{"compound": "baddeleyite-type HfO2", "system": "C_O, charge +3, spin 1/2, on the O site with 3 Hf at a mean 2.08 Å, about C1 symmetry, nucleus: Hf with 7 O at 2.07 to 2.20 Å, 2.91 Å from the atom with the most spin", "method": "DFT-HSE06", "remark": "the isotropic part lacks core polarization", "isotropic ¹⁷⁷Hf hyperfine coupling a [MHz]": 14.7, "axial ¹⁷⁷Hf hyperfine coupling b (A∥ = a + 2b) [MHz]": 1.73}